Calculated properties

[r²SCAN+U] MnPtO3 (R-3, No. 148): mean atomic volume = 11 Å^3/atom